First-principles data

InNi₃Ge₂(202̄1) surface (#191), without spin polarization
functional: r2SCAN meta-GGA
electron work function: 4.68 eV

LiScO2 (I41/amd)
functional: PBEsol, with HSE06's band energies
relative contribution of acoustic phonons to the resistivity for conduction electrons, to the nearest 5 per cent: 5 %
momentum relaxation time τm of electrons: 27 fs
mobility of electrons along the most favourable axis, calculated with full matrix elements: 89 cm2/V·s
thermopower magnitude at an electron density of 10¹⁸ cm⁻³ from the same model: 420 μV/K
n-type density-of-states effective mass from HSE06 bands: 0.81 m₀
electron mobility perpendicular to the c axis in a tetragonal, trigonal or hexagonal crystal: 89 cm2/V·s

MgB₄ (#62)
functional: DD-RSH-CAM
theoretical band gap Eg: 0.69 eV

BaZnSbF (P4/nmm), (102) surface
functional: r²SCAN+rVV10
E_vac − E_VBM: 3.37 eV

Rb₂TeO₃ (#147)
functional: r2SCAN meta-GGA
E_f: -1.61 eV atom⁻¹

VPdO₄(100) surface (#109)
functional: r2SCAN meta-GGA
E_vac − E_VBM: 6.65 eV

WZr₃N₆ (#36)
functional: r²SCAN+rVV10
mean atomic volume: 12.4 Å³/atom

Fe3Ge (Fm-3m), double counting: fixed, bands: r2scan, kelvin: 600, wavelength: 5000
functional: r²SCAN+DMFT at 600 K with a fixed double counting, paramagnetic, from the conductivity under 0.5 eV
DMFT plasma frequency from the optical conductivity below 0.5 eV: 3.63 eV

Ga₄CuPt (#123)
functional: r2SCAN meta-GGA
current spin polarization P (majority minus minority): 0.00 %
lowest plasma frequency ωp along any direction: 7.23 eV
ωp (maximum over directions): 7.75 eV
electron mean free path–resistivity product λρ_0: 9.5 10⁻¹⁶ Ω m²
(ρλ)_min (best transport axis): 9.1 10⁻¹⁶ Ω m²
ρλ figure of merit along the least favorable axis: 10.5 10⁻¹⁶ Ω m²

RaSrCu2O4 (P4/mmm)
functional: r²SCAN+U
density: 7.17 g/cm3
energy above the convex hull of competing phases: 51 meV per atom

CuGeF₆ (#2)
functional: r2SCAN meta-GGA
thermal-conductivity-weighted median phonon mean free path at 300 K from r2SCAN BTE calculations: 13.1 nm
Γ_4ph/Γ_total of heat-carrying phonons at 300 K (r2SCAN, BTE): 11.6 %

In₃BiS₄ (#9)
functional: BSE on r²SCAN
S K-edge XLD: 0.09 Mb
redshift of the first sulfur K-edge peak from the conduction band onset by the Bethe-Salpeter equation: -0.6 eV

TeO₂ (#19)
functional: G0W0 with spin-orbit coupling
theoretical band gap Eg: 4.61 eV
measured: TeO2 (α, P41212): optical gap = 3.75 eV

LaCuSi (P63/mmc), (11-24) surface
functional: DFT (PBEsol)
surface energy γ: 1.24 J m-2

CsCuZrS3 (Cmcm)
functional: r2SCAN meta-GGA
electronic part of the relative permittivity at the r²SCAN level: 6.88

WK₂O₄(201̄) surface (#12)
functional: r²SCAN+U
surface energy γ: 0.25 J m-2